First-principles data

According to LDA (VWN), hexagonal BiIn2 in P63/mmc has a DOS within ~0.2 eV of E_F of 0.425 states/eV per atom.

At the r²SCAN level, tetragonal Au4Cu in I4/mmm shows a DOS within ~0.2 eV of E_F of 0.261 states/eV per atom.

At the r²SCAN level, V2Sn in I4/mmm shows a DOS within ~0.2 eV of E_F of 0.637 states/eV per atom and an average band velocity magnitude at E_F of 3.373 10⁵ m/s.

According to r²SCAN, tetragonal Mg2ScY3 in P4/mmm (-1.5% uniaxial strain parallel to [100]) has a DOS within ~0.2 eV of E_F of 1.314 states/eV per atom, an E_strain of 0.539 meV atom⁻¹ and a σ (uniaxial, tension positive) of -0.533 GPa.

According to HSE03, Sc2TiCu3 in Cmmm has a DOS within ~0.2 eV of E_F of 0.548 states/eV per atom, a spin polarization near E_F of -6.96 % and a largest single-site spin moment (m_max) of 1.345 μ_B.

According to vdW-DF3-opt2, Ta2V2W3 in R-3m has a DOS within ~0.2 eV of E_F of 0.978 states/eV per atom.

At the r2SCAN+SOC level, orthorhombic Mo4Pt3Rh in Amm2 shows a DOS within ~0.2 eV of E_F of 0.562 states/eV per atom.

At the rMS-RPBEl level, hexagonal PPtSr in P-6m2 shows a DOS within ~0.2 eV of E_F of 0.401 states/eV per atom and an average band velocity magnitude at E_F of 6.880 10⁵ m/s.

At the r²SCAN level, Sr2CuO3 in Immm shows a DOS within ~0.2 eV of E_F of 0.116 states/eV per atom, a Voigt–Reuss–Hill shear modulus of 60.77 GPa, a Hill-averaged Young's modulus of 153.5 GPa, a Voigt-Reuss-Hill Poisson ratio ν_VRH of 0.263, a polycrystalline longitudinal sound velocity of 5.885 km s⁻¹ and an isotropic aggregate V_S of 3.337 km s⁻¹.

According to r2SCAN+rVV10, Ti4InN2S in P-6m2 has a DOS within ~0.2 eV of E_F of 0.510 states/eV per atom.

At the mBEEF level, hexagonal In3Mg3PdRh2 in P-62m shows a DOS within ~0.2 eV of E_F of 0.415 states/eV per atom.

At the r2SCAN+rVV10 level, cubic Fe4PdZr in F-43m shows a DOS within ~0.2 eV of E_F of 0.753 states/eV per atom, a spin polarization near E_F of -66.95 % and a largest single-site spin moment (m_max) of 2.663 μ_B.

According to PBEsol, HfPdAl2 in P4/mmm (on the lattice of HfPdGa2) has a DOS within ~0.2 eV of E_F of 0.408 states/eV per atom, an average band velocity magnitude at E_F of 6.187 10⁵ m/s, a Drude ħω_p (rms average over x, y and z) of 5.288 eV, a Drude ħω_p (ab-plane component) of 5.387 eV, an intraband plasma energy for polarisation parallel to the c axis of 5.084 eV and an orientation-averaged ρλ product of 11.87 10⁻¹⁶ Ω m².

According to HSE03, tau-manganese aluminum in P4/mmm ((110)-plane biaxial strain: -0.8%) has a DOS within ~0.2 eV of E_F of 0.387 states/eV per atom, a spin polarization near E_F of -49.10 % and a largest single-site spin moment (m_max) of 3.903 μ_B. As measured, unstrained MnAl (τ, P4/mmm) has an ordered moment of 1.94 μB (for Mn).

According to PBEsol, monoclinic Pd3Ti2 in C2/m has a DOS within ~0.2 eV of E_F of 1.037 states/eV per atom.

At the HSE06 level, hexagonal AsBaGe in P-6m2 (remark: doubtful) shows a DOS within ~0.2 eV of E_F of 0.340 states/eV per atom and an average band velocity magnitude at E_F of 8.149 10⁵ m/s.

According to OFR2, cubic InPd3 in Pm-3m ((111)-plane biaxial strain: -1.5%) has a DOS within ~0.2 eV of E_F of 0.786 states/eV per atom, an average band velocity magnitude at E_F of 3.653 10⁵ m/s, an E_strain of 6.628 meV atom⁻¹ and a mean in-plane stress (negative in compression) of -4.661 GPa.

According to mBEEF, trigonal CN2TiW2 in P3m1 (remark: doubtful: the cells may be in different spin or electronic states, so their differences needn't come from the stated change) has a DOS within ~0.2 eV of E_F of 0.364 states/eV per atom.

At the PBEsol level, tetragonal Ag2AuIn in I4/mmm shows a DOS within ~0.2 eV of E_F of 0.291 states/eV per atom, an average band velocity magnitude at E_F of 11.35 10⁵ m/s, a Voigt–Reuss–Hill shear modulus of 26.74 GPa, a Hill-averaged Young's modulus of 74.47 GPa, a c11 of 137.4 GPa and a c12 of 120.4 GPa.

At the r²SCAN level, orthorhombic CaLaMg4 in Imm2 (keeping the CaLaIn4 lattice) shows a DOS within ~0.2 eV of E_F of 1.051 states/eV per atom.

According to r²SCAN, tetragonal CuTiY in P4/nmm (keeping the YScCu lattice) has a DOS within ~0.2 eV of E_F of 0.773 states/eV per atom, a spin polarization near E_F of 30.31 % and a largest single-site spin moment (m_max) of 0.379 μ_B.

At the rev-vdW-DF2 level, orthorhombic Al2BP3 in Immm shows a DOS within ~0.2 eV of E_F of 0.359 states/eV per atom.

At the r²SCAN level, Nb3CoMo4 in P4/mmm shows a DOS within ~0.2 eV of E_F of 0.588 states/eV per atom, a spin polarization near E_F of 13.14 % and a largest single-site spin moment (m_max) of 1.831 μ_B.

At the rev-vdW-DF2 level, LaYMn2Fe2P4 in C222 shows a DOS within ~0.2 eV of E_F of 0.622 states/eV per atom.